Calculated properties

Calculations on an O atom (bonded to 2 Ga and 1 Zn at 1.83 to 1.98 Å) (the lower in coupling of 2 such) in amorphous GaZnO_x (Ga/Zn = 1/1) (defect-free, quenched sample 1) with r2SCAN with semicore states (remark: such values missed their lab check; a learned potential made the glass) yield a ¹⁷O NMR quadrupolar coupling parameter C_Q of 4.58 MHz.

Calculations on the reaction H* + H* → H2(g) (recombinative desorption) at two neighbouring rebonded atoms at a step's foot (Ge-H and Ge-H) on otherwise Cl-passivated Si(001)-2×1 surface with rebonded SB steps (4.73 nm² cell) with HSE06-D3(BJ)//r2SCAN+rVV10 (remark: r2SCAN+rVV10 missed its lab check on barriers; a state with two lone dangling bonds may have a lower, spin-polarized form) yield an energy barrier of 1.68 eV, an energy barrier of the reverse surface reaction, from adsorbed products of 0.03 eV and an energetic span δE, max(E_j − E_i) with state j after state i, desorption included of 1.74 eV.

Calculations on a free-standing (100) film of 4 cation layers cut from polar orthorhombic (Pca21) Hf0.5Zr0.5O2 (polar axis c, Hf and Zr in alternate planes, with 2 H2O taken up on each face per 26 Å² cell) with r2SCAN+rVV10 (remark: not checked against measurements) yield an average metal–oxygen bond distance for O bonded to 3 cations at the positively poled surface of 2.13 angstrom, an average Bader charge of O_3c on the P+ surface of -1.33 e, an avg. OH–cation bond length (OH bound to 1 cation, positive polar face) of 2.08 angstrom, an average Bader charge of OH coordinated to 1 cation on the positively polarized surface of -0.70 e, a mean metal–OH distance for OH bonded to 2 metal atoms at the positive polar face of 2.15 angstrom and a mean Bader charge of μ_2-OH on the face at the positive end of the polarization of -0.67 e.

Calculations on the reaction cyclo[CCHCHCHCH]* → CHCHCHCHC* on Co(0001) with r2SCAN+rVV10//rev-vdW-DF2 (remark: not checked against measurements) yield a Δ_rE for separately adsorbed species of -0.41 eV.